DFT results

Zr₂B₂S (P6₃/mmc); DFT (PBE); magnetic moment per atom: 0.00 Bohr magnetons per atom
Na₂TlTaSe₄ (I4̄2m); a fit to the RPA's screening (on r2SCAN's bands); inverse screening radius: 1.15 Å⁻¹